compound, symmetry, system, functional, result
MgHfTa2O8, P2, -, MACE-MPA-0 (machine-learned potential), minimum optical phonon frequency ω_min at the Γ point (imaginary modes negative) 90.40 cm-1
CuCo2, P-3m1, -, PET-OMat-S (machine-learned potential), minimum optical phonon frequency ω_min at the Γ point (imaginary modes negative) 103.6 cm-1
ilmenite-type magnesium metagermanate, -, -, MACE-MPA-0 (machine-learned potential), minimum optical phonon frequency ω_min at the Γ point (imaginary modes negative) 184.4 cm-1
ordered Zr0.75Ti0.25O2, I-42m, -, DFT (PBEsol), minimum optical phonon frequency ω_min at the Γ point (imaginary modes negative) 97.85 cm-1; mean electronic dielectric constant ε_∞ 5.796; static refractive index n(0) averaged over directions 2.408; n_e − n_o -0.147
GeBiSbSe4, R3m, -, DFT-LDA, minimum optical phonon frequency ω_min at the Γ point (imaginary modes negative) 47.26 cm-1
ordered Si0.5Ge0.5, Pmma, -, PET-OMAD-S (machine-learned potential), minimum optical phonon frequency ω_min at the Γ point (imaginary modes negative) 93.85 cm-1
ZrTa2C3, P-3m1, +0.8% uniaxial strain along [0001], DFT (PBEsol), minimum optical phonon frequency ω_min at the Γ point (imaginary modes negative) 101.8 cm-1
Mg5S3Te2, R3m, -, PET-OMat-S (machine-learned potential), minimum optical phonon frequency ω_min at the Γ point (imaginary modes negative) 28.31 cm-1